DFT results

Cs3OCl [R-3], gap: HSE06 by the Bethe-Salpeter equation (on r2SCAN's bands) => Eb^BSE (lowest singlet exciton) 0.679 eV, E(first bright exciton) − E(S1) 318 meV, first bright exciton's total oscillator strength 0.20 per nm³, lowest bright exciton oscillator strength for optimally polarised light 0.3 per nm³, singlet–triplet energy gap ΔEST 25.7 meV
cubic cesium rubidium zirconium iodide CsRbZrI₆ [F-43m], gap: HSE06 by the Bethe-Salpeter equation (on r2SCAN's bands) => Eb^BSE (lowest singlet exciton) 0.845 eV, E(first bright exciton) − E(S1) 339 meV, first bright exciton's total oscillator strength 1.75 per nm³, lowest bright exciton oscillator strength for optimally polarised light 1.8 per nm³, singlet–triplet energy gap ΔEST 128.0 meV
Li3VO4 [P63mc] by the Bethe-Salpeter equation (on r2SCAN's bands) => Eb^BSE (lowest singlet exciton) 2.865 eV, E(first bright exciton) − E(S1) 308 meV, first bright exciton's total oscillator strength 0.58 per nm³, lowest bright exciton oscillator strength for optimally polarised light 0.9 per nm³, singlet–triplet energy gap ΔEST 381.8 meV
rhombohedral barium lead hafnium oxide Ba₂PbHfO₆ [R-3] by the Bethe-Salpeter equation (on r2SCAN's bands) => Eb^BSE (lowest singlet exciton) 0.332 eV, offset above S1 of the lowest singlet exciton that is not optically dark 332 meV
monoclinic As₂O₃Se₂Sr₂ [C2/c], gap: HSE06 by the Bethe-Salpeter equation (on r2SCAN's bands) => Eb^BSE (lowest singlet exciton) 0.458 eV, E(first bright exciton) − E(S1) 0.000 meV, first bright exciton's total oscillator strength 1.43 per nm³, lowest bright exciton oscillator strength for optimally polarised light 4.3 per nm³, singlet–triplet energy gap ΔEST 358.5 meV
monoclinic F₆H₂NaO₆P₃ [C2/c] by the Bethe-Salpeter equation (on r2SCAN's bands) => Eb^BSE (lowest singlet exciton) 2.130 eV, E(first bright exciton) − E(S1) 82 meV, offset above S1 of the lowest singlet exciton that is not optically dark 7 meV, first bright exciton's total oscillator strength 0.25 per nm³, lowest bright exciton oscillator strength for optimally polarised light 0.7 per nm³, singlet–triplet energy gap ΔEST 399.6 meV
K2MgCdBr6 [Pmn21] by the Bethe-Salpeter equation (on r2SCAN's bands) => Eb^BSE (lowest singlet exciton) 0.782 eV, E(first bright exciton) − E(S1) 0.000 meV, offset above S1 of the lowest singlet exciton that is not optically dark 0.000 meV, first bright exciton's total oscillator strength 0.31 per nm³, lowest bright exciton oscillator strength for optimally polarised light 0.9 per nm³, singlet–triplet energy gap ΔEST 289.5 meV
orthorhombic magnesium platinum oxide Mg₂PtO₄ [Cmmm], gap: HSE06 by the Bethe-Salpeter equation (on r2SCAN's bands) => Eb^BSE (lowest singlet exciton) 1.152 eV, E(first bright exciton) − E(S1) 1070 meV, first bright exciton's total oscillator strength 0.33 per nm³, lowest bright exciton oscillator strength for optimally polarised light 1.0 per nm³, singlet–triplet energy gap ΔEST 395.5 meV
rhombohedral F₆LiP [R-3] by the Bethe-Salpeter equation (on r2SCAN's bands) => Eb^BSE (lowest singlet exciton) 3.240 eV, E(first bright exciton) − E(S1) 874 meV, first bright exciton's total oscillator strength 0.17 per nm³, lowest bright exciton oscillator strength for optimally polarised light 0.3 per nm³, singlet–triplet energy gap ΔEST 517.9 meV
Li2BeF4 [Fd-3m] by the Bethe-Salpeter equation (on r2SCAN's bands) => Eb^BSE (lowest singlet exciton) 2.067 eV, E(first bright exciton) − E(S1) 32 meV, offset above S1 of the lowest singlet exciton that is not optically dark 32 meV, first bright exciton's total oscillator strength 19.59 per nm³, lowest bright exciton oscillator strength for optimally polarised light 19.6 per nm³, singlet–triplet energy gap ΔEST 336.6 meV
hexagonal Ba₄Cd₃O₄S₃ [P6₃mc], gap: HSE06 by the Bethe-Salpeter equation (on r2SCAN's bands) => Eb^BSE (lowest singlet exciton) 0.176 eV, E(first bright exciton) − E(S1) 0.000 meV, offset above S1 of the lowest singlet exciton that is not optically dark 0.000 meV, singlet–triplet energy gap ΔEST 23.2 meV
BaMgNH [P4/nmm], gap: HSE06 by the Bethe-Salpeter equation (on r2SCAN's bands) => Eb^BSE (lowest singlet exciton) 0.319 eV, E(first bright exciton) − E(S1) 314 meV, singlet–triplet energy gap ΔEST 6.8 meV
cubic radium hafnium oxide RaHfO₃ [Pm-3m] by the Bethe-Salpeter equation (on r2SCAN's bands) => Eb^BSE (lowest singlet exciton) 0.347 eV, E(first bright exciton) − E(S1) 12 meV, offset above S1 of the lowest singlet exciton that is not optically dark 12 meV, first bright exciton's total oscillator strength 2.84 per nm³, lowest bright exciton oscillator strength for optimally polarised light 2.8 per nm³, singlet–triplet energy gap ΔEST 17.2 meV
tetragonal AlLiO₈S₂ [P-4] by the Bethe-Salpeter equation (on r2SCAN's bands) => Eb^BSE (lowest singlet exciton) 1.931 eV, E(first bright exciton) − E(S1) 1513 meV, singlet–triplet energy gap ΔEST 361.6 meV
rhombohedral platinum tin bromide PtSnBr₆ [R3], gap: HSE06 by the Bethe-Salpeter equation (on r2SCAN's bands) => Eb^BSE (lowest singlet exciton) 0.480 eV, offset above S1 of the lowest singlet exciton that is not optically dark 0.000 meV, singlet–triplet energy gap ΔEST 151.8 meV
monoclinic ClLiOPb [C2/m] by the Bethe-Salpeter equation (on r2SCAN's bands) => Eb^BSE (lowest singlet exciton) 0.570 eV, E(first bright exciton) − E(S1) 369 meV, singlet–triplet energy gap ΔEST 299.5 meV